First-principles data

Al(CH3)3 adsorbed on Rh(111) precovered with 11.9 Al per nm², 1.01 nm² cell by RPBE//rev-vdW-DF2 (remark: the same calculation in rev-vdW-DF2 missed its lab check on clean surfaces; an adsorbed state may be short-lived; the search may have missed a lower arrangement of the layer) => adsorption energy (negative if bound) 0.14 eV
Ru(EtCp)2 adsorbed on hydroxylated hexagonal La2O3(0001), with 10.0 OH per nm², coverage 0.83 per nm², intact by RPBE-D3//r²SCAN+rVV10 (remark: not checked against measurements; one of several forms of this termination; the surface is metastable, as it has a lower form) => adsorption energy (negative if bound) -1.04 eV
CO adsorbed on a diamond (111) slab with each outermost C capped by one H, coverage 1.14 per nm², intact by r²SCAN+rVV10 (remark: not checked against measurements) => adsorption energy (negative if bound) -0.10 eV
CF₂ adsorbed on fluorinated α-Al₂O₃(11̄02) with 8.2 terminal F and 8.2 bridging F per nm², coverage 0.82 per nm², intact by rev-vdW-DF2//r²SCAN+rVV10 (remark: not checked against measurements; the surface is metastable, as it has a lower form; a bond of the surface opens) => adsorption energy (negative if bound) -1.45 eV
I* on Ru(0001) with 2.9 pre-adsorbed PF₃* per nm², 1.02 nm² cell by rev-vdW-DF2 (remark: this method missed its lab check on clean surfaces) => adsorption energy (negative if bound) -3.70 eV, change in adsorption energy from the clean surface (positive if weaker) 0.00 eV
SiH₂I₂ adsorbed on CsCl-type RuSi(110), Ru/Si termination, O precoverage 12.3 nm⁻², 0.97 nm² cell by optB88-vdW//rev-vdW-DF2 (remark: the same calculation in rev-vdW-DF2 missed its lab check on clean surfaces; the surface itself rearranges; the layer rearranges into a lower form than its reference; it may split as it lands; the search may have missed a lower arrangement of the layer; may include a further rebuilding of the surface) => adsorption energy (negative if bound) -0.77 eV
Si3H8 adsorbed on Co/Si-terminated CoSi(100) precovered with 1.9 (EtCp) per nm², 1.56 nm² cell by RPBE//rev-vdW-DF2 (remark: the same calculation in rev-vdW-DF2 missed its lab check on clean surfaces; it may split as it lands) => adsorption energy (negative if bound) -1.25 eV
NiCl2 adsorbed on Al-terminated NiAl(100) by RPBE//rev-vdW-DF2 (remark: the same calculation in rev-vdW-DF2 missed its lab check) => adsorption energy (negative if bound) -4.45 eV, formation energy (against Ni(s), HCl(g) and H2(g)) -3.49 eV
Al(CH3CH(CH2)CH3)2(MeCp) adsorbed on Al-terminated D023-ZrAl3(110) by rev-vdW-DF2 (remark: this method missed its lab check) => adsorption energy (negative if bound) -1.35 eV, formation energy (against Al(s), CH4(g) and H2(g)) 10.07 eV
pyridine adsorbed on GaAs(100)-(2×2), ending in As dimers with one H each, coverage 0.78 per nm², intact by r²SCAN+rVV10 (remark: not checked against measurements) => adsorption energy (negative if bound) -0.49 eV
EtSH adsorbed on bare Cu(110), coverage 0.93 per nm², intact by vdW-DF2 (remark: the same calculation in r2SCAN+rVV10 missed its lab check) => adsorption energy (negative if bound) -0.65 eV
NF₃ precursor or reactant on an unpassivated β-Si₃N₄(0001) surface, coverage 0.67 per nm², intact by ωB97M-V//r²SCAN+rVV10 (remark: not checked against measurements; the surface is metastable, as it has a lower form; at best metastable, as a reacted form is lower in r2SCAN+rVV10) => adsorption energy (negative if bound) -0.66 eV
H₂ adsorbed on Si-terminated TaSi₂(101̄2) precovered with 5.2 Cl per nm², 1.53 nm² cell by rev-vdW-DF2 (remark: this method missed its lab check on clean surfaces) => adsorption energy (negative if bound) -0.07 eV, change in adsorption energy from the clean surface (positive if weaker) -0.01 eV
SiH₂Cl₂ adsorbed on a bare RuO₂(110) slab, coverage 0.85 per nm², intact by r²SCAN+rVV10 (remark: this method missed its lab check; the slab's magnetism is unchecked; the slab's magnetism is probably much exaggerated; at best metastable, as a reacted form is lower in r2SCAN+rVV10) => adsorption energy (negative if bound) -1.34 eV
Ti(NMe2)4 adsorbed on fluorinated bixbyite In2O3(111), with 3.4 bridging F per nm², coverage 0.56 per nm², intact by r²SCAN+rVV10 (remark: not checked against measurements; a bond of the surface opens) => adsorption energy (negative if bound) -2.70 eV
PH3 adsorbed on GaN(0001), with three Cl for every four top Ga atoms, coverage 0.95 per nm², intact by r²SCAN+rVV10 (remark: not checked against measurements; the slab has an unscreened polarization field; at best metastable, as a reacted form is lower in r2SCAN+rVV10; a bond of the surface opens) => adsorption energy (negative if bound) -0.51 eV
Si3H8 adsorbed on Si-terminated NbSi2(10-12) precovered with 9.1 Cl per nm², 1.53 nm² cell by r²SCAN+rVV10//rev-vdW-DF2 (remark: the same calculation in rev-vdW-DF2 missed its lab check on clean surfaces; the surface itself rearranges; an adsorbed state may be short-lived; it may split as it lands; the layer has a lower arrangement that the search missed; the search may have missed a lower arrangement of the layer; may include a further rebuilding of the surface) => adsorption energy (negative if bound) -0.48 eV
Al(CH₃)₃ adsorbed on Cl-precovered Mo(110) with 5.3 Cl atoms per nm², 1.12 nm² cell by r²SCAN+rVV10//rev-vdW-DF2 (remark: the same calculation in rev-vdW-DF2 missed its lab check on clean surfaces; an adsorbed state may be short-lived) => adsorption energy (negative if bound) -1.50 eV, change in adsorption energy from the clean surface (positive if weaker) 0.67 eV
Ti(OiPr)4 adsorbed on Ge(100)-(2×1), with one OH and one H on each dimer, and every OH on the same side of the row, coverage 0.39 per nm², intact by RPBE-D3//r²SCAN+rVV10 (remark: not checked against measurements; at best metastable, as a reacted form is lower in r2SCAN+rVV10) => adsorption energy (negative if bound) -0.97 eV
BF₃ adsorbate on Ir(100) by r²SCAN+rVV10//rev-vdW-DF2 (remark: the same calculation in rev-vdW-DF2 missed its lab check) => adsorption energy (negative if bound) -0.31 eV, formation energy (against HF(g), BH3(g) and H2(g)) -4.60 eV
SiBr₄/Mo₃Si(110) (Si-terminated, Si precoverage 11.8 nm⁻²), 1.35 nm² cell by RPBE//rev-vdW-DF2 (remark: the same calculation in rev-vdW-DF2 missed its lab check on clean surfaces) => adsorption energy (negative if bound) 0.30 eV
SiCl4 adsorbed on Si-terminated PtSi(011) (axes b < a < c) precovered with 3.8 PF3 per nm², 1.58 nm² cell by RPBE//rev-vdW-DF2 (remark: the same calculation in rev-vdW-DF2 missed its lab check on clean surfaces; the layer has a lower arrangement that the search missed) => adsorption energy (negative if bound) 0.33 eV, change in adsorption energy from the clean surface (positive if weaker) 0.09 eV
MeOH adsorbed on α-cristobalite SiO2(101) with 4.9 Si-H per nm², coverage 0.61 per nm², intact by rev-vdW-DF2//r²SCAN+rVV10 (remark: not checked against measurements) => adsorption energy (negative if bound) -0.28 eV
Si(OEt)4 adsorbed on bare Al(111), coverage 0.91 per nm², intact by r²SCAN+rVV10 (remark: this method missed its lab check) => adsorption energy (negative if bound) -0.90 eV